Simulation summary

Cu3AsS4 [I-42m] / r2SCAN+rVV10 / mass density: 4.57 g/cm³ / energy above the convex hull of competing phases: 24 meV per atom / cohesive energy per atom: 3.75 eV/atom; vs expt.: density = 4.4 g/cm³ (luzonite)
CuMgS₃ [C2/c, #15] / r2SCAN meta-GGA / mass density: 3.16 g/cm³ / energy above the convex hull of competing phases: 283 meV per atom / cohesive energy per atom: 3.40 eV/atom
2H-AgGaO2 [P63/mmc] / r2SCAN meta-GGA / mass density: 7.27 g/cm³ / energy above the convex hull of competing phases: -63 meV per atom / cohesive energy per atom: 4.27 eV/atom
Sc₂BiP [R-3m, #166] / r2SCAN meta-GGA / mass density: 6.07 g/cm³ / energy above the convex hull of competing phases: 46 meV per atom / cohesive energy per atom: 4.66 eV/atom / electronic density of states at the Fermi level N(E_F): 0.27 per eV per atom
Mg₂GaSbN₄ [Pmn2₁, #31] / r2SCAN+rVV10 / mass density: 4.82 g/cm³ / energy above the convex hull of competing phases: 22 meV per atom / cohesive energy per atom: 4.19 eV/atom
SbTeSe3 [P-1] / r2SCAN+rVV10 / mass density: 5.15 g/cm³ / energy above the convex hull of competing phases: 69 meV per atom / cohesive energy per atom: 2.76 eV/atom
Ga₂AsSe [P4/mmm, #123] / r2SCAN meta-GGA / mass density: 6.25 g/cm³ / energy above the convex hull of competing phases: 313 meV per atom / cohesive energy per atom: 3.03 eV/atom / electronic density of states at the Fermi level N(E_F): 0.22 per eV per atom
ε-FeSi [P2₁3, #198] / DFT-LDA / mass density: 6.69 g/cm³ / energy above the convex hull of competing phases: -89 meV per atom; vs expt.: density = 6.1 g/cm³ (cubic, 298 K)
Sc₂Hf₂N₃ [C2/m, #12] / r2SCAN meta-GGA / mass density: 8.77 g/cm³ / energy above the convex hull of competing phases: 71 meV per atom / cohesive energy per atom: 6.82 eV/atom / electronic density of states at the Fermi level N(E_F): 0.28 per eV per atom
Fe3Ag [Pm-3m] / r2SCAN meta-GGA / mass density: 8.51 g/cm³ / energy above the convex hull of competing phases: 331 meV per atom / cohesive energy per atom: 3.89 eV/atom / electronic density of states at the Fermi level N(E_F): 1.08 per eV per atom
CdZn4Se4S [I-4] / r2SCAN meta-GGA / mass density: 5.19 g/cm³ / energy above the convex hull of competing phases: 14 meV per atom / cohesive energy per atom: 2.85 eV/atom
Sc3SbTe2 [C2/c] / r2SCAN meta-GGA / mass density: 5.55 g/cm³ / energy above the convex hull of competing phases: 42 meV per atom / cohesive energy per atom: 4.45 eV/atom / electronic density of states at the Fermi level N(E_F): 0.58 per eV per atom
HT-LiCoO₂ / r2SCAN+rVV10 / mass density: 5.17 g/cm³ / energy above the convex hull of competing phases: -68 meV per atom / cohesive energy per atom: 4.85 eV/atom; vs expt.: density = 5.1 g/cm³ (layered, theoretical density)
Sr₇Bi₂₃O₄₀ [C2/m, #12] / r2SCAN+rVV10 / mass density: 7.82 g/cm³ / energy above the convex hull of competing phases: 82 meV per atom / cohesive energy per atom: 4.29 eV/atom / electronic density of states at the Fermi level N(E_F): 0.12 per eV per atom
PuFeAl [P-62m, #189] / r2SCAN meta-GGA / mass density: 9.86 g/cm³ / energy above the convex hull of competing phases: 112 meV per atom / cohesive energy per atom: 4.01 eV/atom / electronic density of states at the Fermi level N(E_F): 1.09 per eV per atom
Ti₂SnO₆ [P-31m, #162] / r2SCAN+rVV10 / mass density: 5.36 g/cm³ / energy above the convex hull of competing phases: 39 meV per atom / cohesive energy per atom: 6.24 eV/atom
Sr₅Bi₃ [P6₃/mcm, #193] / r2SCAN+rVV10 / mass density: 5.84 g/cm³ / energy above the convex hull of competing phases: -43 meV per atom / cohesive energy per atom: 3.27 eV/atom / electronic density of states at the Fermi level N(E_F): 0.05 per eV per atom; vs expt.: density = 5.77 g/cm³ (Mn5Si3 type, X-ray diffraction)
Mg₂WN₃ [C2/c, #15] / r2SCAN meta-GGA / mass density: 6.44 g/cm³ / energy above the convex hull of competing phases: 137 meV per atom / cohesive energy per atom: 5.23 eV/atom / electronic density of states at the Fermi level N(E_F): 0.07 per eV per atom
MgCd₃Te₄ [I-42m, #121] / r2SCAN meta-GGA / mass density: 5.19 g/cm³ / energy above the convex hull of competing phases: 2 meV per atom / cohesive energy per atom: 2.44 eV/atom
CaAuIn₂ [Cmcm, #63] / optB86b-vdW / mass density: 8.22 g/cm³ / energy above the convex hull of competing phases: -17 meV per atom / electronic density of states at the Fermi level N(E_F): 0.29 per eV per atom
In8Sb7As [F-43m] / r2SCAN meta-GGA / mass density: 5.57 g/cm³ / energy above the convex hull of competing phases: 11 meV per atom / cohesive energy per atom: 2.75 eV/atom / electronic density of states at the Fermi level N(E_F): 0.00 per eV per atom
Hf₄N [Pm-3m, #221] / r2SCAN meta-GGA / mass density: 13.32 g/cm³ / energy above the convex hull of competing phases: 82 meV per atom / cohesive energy per atom: 6.81 eV/atom / electronic density of states at the Fermi level N(E_F): 0.86 per eV per atom
CdNbO3Cl [Pnma] / r2SCAN+rVV10 / mass density: 4.88 g/cm³ / energy above the convex hull of competing phases: 85 meV per atom / cohesive energy per atom: 5.25 eV/atom
LiLuTeS [R3m] / r2SCAN meta-GGA / mass density: 6.06 g/cm³ / energy above the convex hull of competing phases: 53 meV per atom / cohesive energy per atom: 4.51 eV/atom